Computed values

Q: What does binary-encounter-Bethe (BEB) theory on Hartree-Fock orbitals with an ωB97M-V threshold give for gaseous IrBr4 (name: iridium tetrabromide) (remark: not checked against measurements; its ionization threshold is unsure; Hartree-Fock's electronic state may differ from DFT's; a ground state's spin is unsure)?
A: The peak total electron-impact ionization cross section is 19.3 Å² and the electron energy at the peak of the ionization cross section is 66 eV.

Q: What does binary-encounter-Bethe (BEB) theory on Hartree-Fock orbitals with an ωB97M-V threshold give for gaseous WO2F (name: fluorodioxotungsten) (remark: not checked against measurements; Hartree-Fock's electronic state may differ from DFT's)?
A: The peak total electron-impact ionization cross section is 7.17 Å² and the electron energy at the peak of the ionization cross section is 102 eV.

Q: What does binary-encounter-Bethe (BEB) theory on Hartree-Fock orbitals with an ωB97M-V threshold give for gaseous SnH(NH2)3 (name: triamidohydridotin) (remark: not checked against measurements)?
A: The peak total electron-impact ionization cross section is 11.7 Å² and the electron energy at the peak of the ionization cross section is 74 eV.

Q: What does binary-encounter-Bethe (BEB) theory on Hartree-Fock orbitals with an ωB97M-V threshold give for gaseous BMe2Cl (name: chlorodimethylborane) (remark: not checked against measurements)?
A: The peak total electron-impact ionization cross section is 10.7 Å² and the electron energy at the peak of the ionization cross section is 73 eV.

Task: estimate the binary-encounter-Bethe (BEB) theory on Hartree-Fock orbitals with an ωB97M-V threshold result for gaseous [NbCl5]2 (name: niobium pentachloride dimer) (remark: not checked against measurements; Hartree-Fock's electronic state may differ from DFT's).
Answer: peak total electron-impact ionization cross section 36.0 Å² and electron energy at the peak of the ionization cross section 74 eV

Q: What does binary-encounter-Bethe (BEB) theory on Hartree-Fock orbitals with an ωB97M-V threshold give for gaseous Ga(OEt)2 (name: diethoxogallium) (remark: not checked against measurements)?
A: The peak total electron-impact ionization cross section is 16.3 Å² and the electron energy at the peak of the ionization cross section is 83 eV.

Task: estimate the binary-encounter-Bethe (BEB) theory on Hartree-Fock orbitals with an ωB97M-V threshold result for gaseous LuMe3 (name: trimethyllutetium) (remark: not checked against measurements; Hartree-Fock's electronic state may differ from DFT's).
Answer: peak total electron-impact ionization cross section 14.2 Å² and electron energy at the peak of the ionization cross section 70 eV

Q: What does binary-encounter-Bethe (BEB) theory on Hartree-Fock orbitals with an ωB97M-V threshold give for gaseous TaF4(NH2) (name: amidotetrafluorotantalum) (remark: not checked against measurements; Hartree-Fock's electronic state may differ from DFT's)?
A: The peak total electron-impact ionization cross section is 9.14 Å² and the electron energy at the peak of the ionization cross section is 113 eV.

Q: What does binary-encounter-Bethe (BEB) theory on Hartree-Fock orbitals with an ωB97M-V threshold give for gaseous V(SH)3 (name: tris(sulfanyl)vanadium) (remark: not checked against measurements; its ionization threshold is unsure; Hartree-Fock's electronic state may differ from DFT's)?
A: The peak total electron-impact ionization cross section is 14.9 Å² and the electron energy at the peak of the ionization cross section is 64 eV.

Task: estimate the binary-encounter-Bethe (BEB) theory on Hartree-Fock orbitals with an ωB97M-V threshold result for gaseous SiCl3(NiPr2) (name: trichloro(diisopropylamino)silane) (remark: not checked against measurements).
Answer: peak total electron-impact ionization cross section 28.6 Å² and electron energy at the peak of the ionization cross section 75 eV

Q: What does binary-encounter-Bethe (BEB) theory on Hartree-Fock orbitals with an ωB97M-V threshold give for gaseous TaCl5(py) (name: pentachloro(pyridine)tantalum) (remark: not checked against measurements; Hartree-Fock's electronic state may differ from DFT's)?
A: The peak total electron-impact ionization cross section is 29.7 Å² and the electron energy at the peak of the ionization cross section is 74 eV.

Q: What does binary-encounter-Bethe (BEB) theory on Hartree-Fock orbitals with an ωB97M-V threshold give for gaseous IrCp(CO)(NMe3) (name: carbonyl(cyclopentadienyl)(trimethylamine)iridium) (remark: not checked against measurements; Hartree-Fock's electronic state may differ from DFT's)?
A: The peak total electron-impact ionization cross section is 30.7 Å² and the electron energy at the peak of the ionization cross section is 76 eV.

Task: estimate the binary-encounter-Bethe (BEB) theory on Hartree-Fock orbitals with an ωB97M-V threshold result for gaseous AlMe(OH) (name: hydroxo(methyl)aluminium) (remark: not checked against measurements).
Answer: peak total electron-impact ionization cross section 8.00 Å² and electron energy at the peak of the ionization cross section 69 eV

Task: estimate the binary-encounter-Bethe (BEB) theory on Hartree-Fock orbitals with an ωB97M-V threshold result for gaseous AlCl(SMe) (name: chloro(methanethiolato)aluminium) (remark: not checked against measurements).
Answer: peak total electron-impact ionization cross section 12.8 Å² and electron energy at the peak of the ionization cross section 62 eV

Task: estimate the binary-encounter-Bethe (BEB) theory on Hartree-Fock orbitals with an ωB97M-V threshold result for gaseous CuCp(N2) (name: (cyclopentadienyl)(dinitrogen)copper) (remark: not checked against measurements; Hartree-Fock's electronic state may differ from DFT's).
Answer: peak total electron-impact ionization cross section 15.6 Å² and electron energy at the peak of the ionization cross section 88 eV

Q: What does binary-encounter-Bethe (BEB) theory on Hartree-Fock orbitals with an ωB97M-V threshold give for gaseous AsCl2(NHtBu) (name: (tert-butylamino)dichloroarsine) (remark: not checked against measurements)?
A: The peak total electron-impact ionization cross section is 21.7 Å² and the electron energy at the peak of the ionization cross section is 74 eV.

Q: What does binary-encounter-Bethe (BEB) theory on Hartree-Fock orbitals with an ωB97M-V threshold give for gaseous AlH2(OEt) (name: ethoxodihydridoaluminium) (remark: not checked against measurements)?
A: The peak total electron-impact ionization cross section is 10.4 Å² and the electron energy at the peak of the ionization cross section is 74 eV.

Task: estimate the binary-encounter-Bethe (BEB) theory on Hartree-Fock orbitals with an ωB97M-V threshold result for gaseous InH(OH2) (name: aquahydridoindium) (remark: not checked against measurements).
Answer: peak total electron-impact ionization cross section 7.43 Å² and electron energy at the peak of the ionization cross section 70 eV

Q: What does binary-encounter-Bethe (BEB) theory on Hartree-Fock orbitals with an ωB97M-V threshold give for gaseous SnH2Cl (name: chlorodihydridotin)?
A: The peak total electron-impact ionization cross section is 8.15 Å².

Task: estimate the binary-encounter-Bethe (BEB) theory on Hartree-Fock orbitals with an ωB97M-V threshold result for gaseous BCl2(OSiMe3) (name: dichloro(trimethylsiloxy)borane) (remark: not checked against measurements).
Answer: peak total electron-impact ionization cross section 20.1 Å² and electron energy at the peak of the ionization cross section 75 eV

Q: What does binary-encounter-Bethe (BEB) theory on Hartree-Fock orbitals with an ωB97M-V threshold give for gaseous Ge(O)H (name: hydridooxogermanium) (remark: its ionization threshold is unsure)?
A: The peak total electron-impact ionization cross section is 4.92 Å².

Task: estimate the binary-encounter-Bethe (BEB) theory on Hartree-Fock orbitals with an ωB97M-V threshold result for gaseous GeH3(OiPr) (name: isopropoxygermane) (remark: not checked against measurements).
Answer: peak total electron-impact ionization cross section 13.6 Å² and electron energy at the peak of the ionization cross section 76 eV

Q: What does binary-encounter-Bethe (BEB) theory on Hartree-Fock orbitals with an ωB97M-V threshold give for gaseous Pd(OH)2 (name: dihydroxopalladium) (remark: not checked against measurements; its ionization threshold is unsure; Hartree-Fock's electronic state may differ from DFT's)?
A: The peak total electron-impact ionization cross section is 8.15 Å² and the electron energy at the peak of the ionization cross section is 95 eV.

Q: What does binary-encounter-Bethe (BEB) theory on Hartree-Fock orbitals with an ωB97M-V threshold give for gaseous GeClI (name: chloroiodogermylene) (remark: not checked against measurements)?
A: The peak total electron-impact ionization cross section is 12.0 Å² and the electron energy at the peak of the ionization cross section is 57 eV.